Relaxed structures from a DFT study of SiHCl3 adsorbed on Si(111), with one Cl on each top Si atom

They can include metastable forms and reference structures, such as a clean host or a free molecule. Learned potentials proposed many of the starting structures, and made any amorphous part.

A slab (Cl12H10Si55), relaxed in r2SCAN+rVV10 with the first 27 atoms held:
77
Lattice="11.531 0 0 -5.7655 9.9862 0 0 0 32" pbc="T T F"
H 1.921 1.11 5
H 5.765 1.11 5
H 9.609 1.11 5
H 0 4.439 5
H 3.843 4.439 5
H 7.687 4.439 5
H -1.922 7.767 5
H 1.921 7.767 5
H 5.765 7.767 5
Si 1.922 1.11 6.495
Si 5.766 1.11 6.495
Si 9.609 1.11 6.495
Si 0 4.438 6.495
Si 3.844 4.438 6.495
Si 7.687 4.438 6.495
Si -1.922 7.767 6.495
Si 1.922 7.767 6.495
Si 5.766 7.767 6.495
Si 0 0 7.28
Si 3.844 0 7.28
Si 7.687 0 7.28
Si -1.922 3.329 7.28
Si 1.922 3.329 7.28
Si 5.766 3.329 7.28
Si -3.844 6.657 7.28
Si 0 6.657 7.28
Si 3.844 6.657 7.28
Si 0.001 0 9.628
Si 3.845 0 9.629
Si 7.687 0 9.628
Si -1.921 3.329 9.628
Si 1.924 3.329 9.628
Si 5.765 3.33 9.628
Si -3.843 6.657 9.629
Si 0.001 6.657 9.629
Si 3.844 6.656 9.628
Si 0.003 2.22 10.411
Si 3.845 2.219 10.417
Si 7.687 2.22 10.412
Si -1.921 5.548 10.416
Si 1.923 5.547 10.418
Si 5.767 5.548 10.418
Si -3.842 8.876 10.416
Si 0.001 8.876 10.416
Si 3.845 8.874 10.411
Si 0.004 2.22 12.764
Si 3.845 2.219 12.774
Si 7.687 2.22 12.765
Si -1.921 5.547 12.772
Si 1.923 5.547 12.774
Si 5.767 5.548 12.774
Si -3.842 8.877 12.772
Si 0.001 8.876 12.772
Si 3.845 8.874 12.764
Si 1.923 1.109 13.542
Si 5.769 1.109 13.542
Si 9.612 1.109 13.52
Si 0.001 4.436 13.543
Si 3.845 4.438 13.544
Si 7.689 4.437 13.543
Si -1.92 7.766 13.542
Si 1.924 7.767 13.543
Si 5.766 7.768 13.542
Cl 1.915 1.111 15.605
Cl 5.78 1.107 15.605
Cl 9.613 1.108 15.58
Cl -0.004 4.425 15.605
Cl 3.847 4.436 15.606
Cl 7.693 4.427 15.605
Cl -1.919 7.766 15.605
Cl 1.931 7.773 15.605
Cl 5.763 7.777 15.605
Cl 7.99 0.114 18.696
Cl 11.31 0.202 18.712
Cl 9.578 3.03 18.705
Si 9.622 1.114 19.377
H 9.615 1.114 20.844

A slab (Cl12H10Si55), relaxed in r2SCAN+rVV10 with the first 27 atoms held:
77
Lattice="11.531 0 0 -5.7655 9.9862 0 0 0 32" pbc="T T F"
H 1.921 1.11 5
H 5.765 1.11 5
H 9.609 1.11 5
H 0 4.439 5
H 3.843 4.439 5
H 7.687 4.439 5
H -1.922 7.767 5
H 1.921 7.767 5
H 5.765 7.767 5
Si 1.922 1.11 6.495
Si 5.766 1.11 6.495
Si 9.609 1.11 6.495
Si 0 4.438 6.495
Si 3.844 4.438 6.495
Si 7.687 4.438 6.495
Si -1.922 7.767 6.495
Si 1.922 7.767 6.495
Si 5.766 7.767 6.495
Si 0 0 7.28
Si 3.844 0 7.28
Si 7.687 0 7.28
Si -1.922 3.329 7.28
Si 1.922 3.329 7.28
Si 5.766 3.329 7.28
Si -3.844 6.657 7.28
Si 0 6.657 7.28
Si 3.844 6.657 7.28
Si 0 0 9.628
Si 3.845 0 9.628
Si 7.688 -0.001 9.627
Si -1.921 3.328 9.629
Si 1.923 3.328 9.629
Si 5.766 3.328 9.628
Si -3.843 6.657 9.628
Si 0.001 6.657 9.629
Si 3.844 6.657 9.628
Si 0.002 2.218 10.417
Si 3.845 2.219 10.417
Si 7.688 2.218 10.414
Si -1.921 5.547 10.414
Si 1.923 5.547 10.417
Si 5.766 5.547 10.413
Si -3.843 8.876 10.413
Si 0.002 8.876 10.414
Si 3.844 8.876 10.414
Si 0.002 2.218 12.773
Si 3.845 2.218 12.773
Si 7.689 2.216 12.769
Si -1.92 5.546 12.769
Si 1.924 5.547 12.773
Si 5.766 5.547 12.767
Si -3.843 8.876 12.767
Si 0.003 8.876 12.769
Si 3.845 8.876 12.769
Si 1.924 1.107 13.544
Si 5.767 1.108 13.543
Si 9.611 1.108 13.542
Si 0.001 4.437 13.543
Si 3.847 4.437 13.544
Si 7.688 4.436 13.533
Si -1.919 7.767 13.534
Si 1.924 7.766 13.542
Si 5.768 7.766 13.536
Cl 1.925 1.098 15.606
Cl 5.768 1.107 15.604
Cl 9.612 1.106 15.604
Cl -0.004 4.44 15.606
Cl 3.854 4.441 15.606
Cl 7.68 4.429 15.596
Cl -1.919 7.776 15.597
Cl 1.926 7.766 15.604
Cl 5.769 7.766 15.597
H -2.725 5.992 18.044
Cl 6.011 5.702 18.647
Cl -3.844 8.565 18.669
Si -3.708 6.561 18.972
Cl -3.122 6.198 20.881

A slab (Cl12H10Si55), relaxed in r2SCAN+rVV10 with the first 27 atoms held:
77
Lattice="11.531 0 0 -5.7655 9.9862 0 0 0 32" pbc="T T F"
H 1.921 1.11 5
H 5.765 1.11 5
H 9.609 1.11 5
H 0 4.439 5
H 3.843 4.439 5
H 7.687 4.439 5
H -1.922 7.767 5
H 1.921 7.767 5
H 5.765 7.767 5
Si 1.922 1.11 6.495
Si 5.766 1.11 6.495
Si 9.609 1.11 6.495
Si 0 4.438 6.495
Si 3.844 4.438 6.495
Si 7.687 4.438 6.495
Si -1.922 7.767 6.495
Si 1.922 7.767 6.495
Si 5.766 7.767 6.495
Si 0 0 7.28
Si 3.844 0 7.28
Si 7.687 0 7.28
Si -1.922 3.329 7.28
Si 1.922 3.329 7.28
Si 5.766 3.329 7.28
Si -3.844 6.657 7.28
Si 0 6.657 7.28
Si 3.844 6.657 7.28
Si 0 0 9.628
Si 3.844 0.001 9.629
Si 7.686 0 9.628
Si -1.922 3.329 9.629
Si 1.922 3.329 9.629
Si 5.765 3.328 9.629
Si -3.844 6.657 9.629
Si 0 6.658 9.629
Si 3.844 6.657 9.628
Si 0 2.219 10.416
Si 3.844 2.219 10.417
Si 7.688 2.218 10.415
Si -1.921 5.548 10.415
Si 1.922 5.547 10.415
Si 5.766 5.547 10.415
Si -3.843 8.877 10.414
Si -0.001 8.876 10.417
Si 3.843 8.877 10.413
Si 0 2.218 12.773
Si 3.842 2.218 12.773
Si 7.687 2.217 12.771
Si -1.92 5.548 12.77
Si 1.921 5.548 12.77
Si 5.765 5.545 12.77
Si -3.844 8.876 12.769
Si -0.003 8.876 12.773
Si 3.841 8.877 12.767
Si 1.921 1.107 13.544
Si 5.765 1.109 13.544
Si 9.61 1.107 13.543
Si 0.001 4.437 13.543
Si 3.843 4.438 13.54
Si 7.69 4.437 13.536
Si -1.924 7.766 13.545
Si 1.92 7.766 13.54
Si 5.764 7.766 13.532
Cl 1.922 1.104 15.606
Cl 5.767 1.112 15.606
Cl 9.61 1.103 15.605
Cl 0.004 4.439 15.604
Cl 3.839 4.447 15.604
Cl 7.7 4.436 15.6
Cl -1.931 7.764 15.606
Cl 1.927 7.766 15.601
Cl 5.768 7.783 15.595
H 5.928 5.284 17.833
Cl 3.652 6.8 18.704
Si 5.559 6.148 18.958
Cl 6.819 7.742 19.032
Cl 5.691 5.099 20.69
